First-principles data

Q: What does r2SCAN+rVV10 with HSE06 band edges give for HfS2 on BiTeCl (remark: this method failed a lab check: barrier for holes)?
A: The ΔEv (BiTeCl relative to HfS2) is -0.293 eV.

Task: estimate the r2SCAN with HSE06 band edges result for yttrium substituting for barium (Y_Ba) in BaLa2Sc2O7 in P4_2/mnm (at the defect's most favorable μ limit) (remark: further charges may be stable).
Answer: midgap formation energy 0.18 eV

Q: What does r2SCAN with HSE06 band edges give for a tungsten interstitial (W_i) in Lu2WO6 in P2_12_12_1 (remark: further charges may be stable; From another starting structure this defect rearranged the whole cell, so a lower form exists, its energies are upper limits, and its levels may be wrong)?
A: The (+6/+5) charge transition level above the VBM is 2.37 eV, the (+6/+5) charge transition level below the CBM is 2.59 eV, the (+5/+2) charge transition level above the VBM is 2.94 eV, the (+5/+2) charge transition level below the CBM is 2.03 eV, the (+2/+1) charge transition level above the VBM is 3.48 eV and the (+2/+1) charge transition level below the CBM is 1.49 eV.

Q: What does r2SCAN + spin-orbit coupling give for Sr3Cr2NbO9 in P-3m1?
A: The orbital moment of Cr with magnetisation in the [1 0.54 −0.44] direction is -0.048 μ_B and the orbital moment of Cr with magnetisation in the [0.42 1 0.52] direction is -0.036 μ_B.

Task: estimate the r2SCAN meta-GGA result for Cu2IrO5 in C2/c.
Answer: Vzz at the Ir nucleus -16.8 ×10²¹ V/m² and EFG asymmetry (Ir) 0.46

Task: estimate the r2SCAN meta-GGA result for Ga2Al2As2O9 in Pbam (temperature: 300 K).
Answer: lattice thermal diffusivity 2.9 mm²/s and Cv-weighted anharmonic phonon linewidth as % of frequency 1.9

Q: What does r2SCAN meta-GGA give for the 197Au Mössbauer parameters of YCuAuGa2 in P4/nmm?
A: The quadrupole splitting ΔEQ of Au is -0.77 mm/s, the Vzz at the Au nucleus is -7.23 ×10²¹ V/m² and the EFG asymmetry (Au) is 0.00.

Q: What does r2SCAN+rVV10 give for Cs4Sc3NpSe8 in R-3m?
A: The calculated Eg^SOC is 0.23 eV.

Q: What does r2SCAN + spin-orbit coupling give for FePt2 in Cmcm?
A: The magnetic anisotropy constant K is 2.07 MJ/m³, the magnetocrystalline anisotropy (MCA) is 0.56 meV per magnetic atom, the anisotropy field is 4.9 T, the κ (magnetic hardness) is 1.51 and the upper bound on (BH)_max is 226 kJ/m³.

Q: What does r2SCAN meta-GGA give for Ti2PtGe2 in C2/m?
A: The Vzz at the Pt nucleus is 12.9 ×10²¹ V/m² and the EFG asymmetry (Pt) is 0.18.

Task: estimate the r2SCAN meta-GGA result for LuOs3B2 in P6/mmm.
Answer: absolute value of the nuclear quadrupole coupling constant of osmium 350 MHz, highest Os NQR frequency 193 MHz, Vzz at the B nucleus -0.13 ×10²¹ V/m², absolute value of the nuclear quadrupole coupling constant of boron 0.124 MHz and highest B NQR frequency 0.062 MHz

Task: estimate the r2SCAN meta-GGA result for Ba2CdB6O12 in R-3 (at 300 K).
Answer: κph ∥ c 2.2 W/m-K

Task: estimate the HSE06 + spin-orbit coupling result for n-type conduction in Cs2Li2TiO4 in P-1.
Answer: S (300 K, doping 1e+21 cm⁻³) -16 μV K⁻¹

Task: estimate the r2SCAN + spin-orbit coupling result for Cr2MnRu in P4mm.
Answer: μ_orb of Mn (spins ∥ c) 0.015 μ_B, μ_orb of Ru (spins ∥ c) 0.077 μ_B, orbital moment μL of Mn for spins parallel to the a axis 0.014 μ_B and orbital moment μL of Ru for spins parallel to the a axis 0.049 μ_B

Task: estimate the r2SCAN + spin-orbit coupling result for BaP4Te2 in Pnma (remark: The undoped crystal's own electrons and holes change the coefficient by 10 μV/K or more up to 10¹⁸ per cm³ at 900 K, and the second set's often at heavier doping and lower temperature too. Those values hang on the gap, and on giving electrons and holes the same relaxation time. r2SCAN usually makes a gap too narrow. HSE06 gives these bands a gap of 1.64 eV).
Answer: intrinsic carrier concentration at 600 K 5.5e+14 cm⁻³

Q: What does r2SCAN meta-GGA give for Y6Pt2AsSe3 in C2/m?
A: The ΔHf is -1.76 eV atom⁻¹.

Q: What does HSE06 + spin-orbit coupling give for n-type conduction in Mg2Pb (magnesium plumbide) in Fm-3m?
A: The S (300 K, doping 1e+18 cm⁻³) is -45 μV K⁻¹, the S (300 K, doping 1e+19 cm⁻³) is -47 μV K⁻¹, the S (300 K, doping 1e+20 cm⁻³) is -58 μV K⁻¹ and the S (300 K, doping 1e+21 cm⁻³) is -40 μV K⁻¹.

Task: estimate the r2SCAN meta-GGA result for a neutral missing scandium atom (v_Sc) in delafossite AgScO2 in R-3m (Sc-rich regime) (remark: ends as Ag on Sc's site beside a vacancy of Ag).
Answer: Δμ_tot 1 μ_B

Task: estimate the r2SCAN with HSE06 band edges result for cobalt substituting for palladium (Co_Pd) in Ba2CaPd3O6 in Fmmm (Wyckoff site 8g, x = 0.33, y = 0, z = 0) (remark: further charges may be stable).
Answer: (0/-1) charge transition level below the CBM 0.71 eV

Task: estimate the HSE06 + spin-orbit coupling result for PtSi3P2 in P1.
Answer: intrinsic Seebeck coefficient along the second most conductive axis at 600 K 109 μV K⁻¹, intrinsic Seebeck coefficient along the second most conductive axis at 900 K 129 μV K⁻¹, S (undoped, third-best conducting axis, 600 K) 238 μV K⁻¹ and S (undoped, third-best conducting axis, 900 K) -123 μV K⁻¹

Q: What does r2SCAN meta-GGA give for the TaN–AlGaSb2(110) interface?
A: The interface energy per unit area is 0.57 J/m².

Task: estimate the r2SCAN meta-GGA result for SrMn2PN2 in P2_1.
Answer: magnetisation μ0M 0.18 T and degree of spin polarisation at the Fermi energy -44 %

Task: estimate the r2SCAN with HSE06 band edges result for fluorine substituting for oxygen (F_O) in ordered Hg0.5Cd0.5O in R-3m (remark: further charges may be stable).
Answer: (+1/0) charge transition level below the CBM 0.20 eV

Task: estimate the r2SCAN meta-GGA result for the 197Au Mössbauer parameters of KNiAu3(CN)6 in P312.
Answer: quadrupole splitting ΔEQ of Au -9.06 mm/s, Vzz at the Au nucleus -85.4 ×10²¹ V/m² and EFG asymmetry (Au) 0.06

Q: What does r2SCAN + spin-orbit coupling give for V3CrFe2 in Cmmm?
A: The magnetic anisotropy constant K is 0.051 MJ/m³ and the magnetocrystalline anisotropy (MCA) is 0.0041 meV per magnetic atom.

Task: estimate the HSE06 hybrid DFT result for selenium substituting for oxygen (Se_O) in glassy Hf2Si2N2O5 (remark: this method missed its lab check in oxides; a learned potential made the glass; only 3 of 6 sites gave a value).
Answer: site-to-site standard deviation of the vertical transition level (-1 → 0) relative to the valence band maximum 0.40 eV

Q: What does r2SCAN meta-GGA give for YPt2Zn9 in I4_1/amd?
A: The Vzz at the Pt nucleus is 10.3 ×10²¹ V/m² and the EFG asymmetry (Pt) is 0.66.

Task: estimate the r2SCAN meta-GGA result for the 193Ir Mössbauer parameters of SrHfZrIr2 in I-4m2.
Answer: quadrupole splitting ΔEQ of Ir -4.49 mm/s, Vzz at the Ir nucleus -29.1 ×10²¹ V/m² and EFG asymmetry (Ir) 0.09

Task: estimate the r2SCAN+rVV10 with HSE06 band edges result for the monoclinic ScAl3N4(010) [wurtzite (11-20)]/tetragonal Bi2O2Te(112) heterointerface.
Answer: ΔEc (ScAl3N4 relative to Bi2O2Te) 3.29 eV

Task: estimate the r2SCAN + spin-orbit coupling result for TiCo2Zn in Fm-3m.
Answer: orbital moment μL of Co for spins parallel to the a axis 0.048 μ_B

Task: estimate the r2SCAN + spin-orbit coupling result for CsMnIn2Cl5 in I4/mcm.
Answer: μ_orb of Mn (spins ∥ c) 0.005 μ_B and orbital moment μL of Mn for spins parallel to the a axis 0.006 μ_B

Task: estimate the r2SCAN meta-GGA result for ScCr2HfS6 in R3.
Answer: bulk modulus divided by modulus of rigidity 4.90, shear-wave speed cs 2.04 km s⁻¹, vm 2.31 km s⁻¹, θD 255 K and κL,min 0.70 W/m-K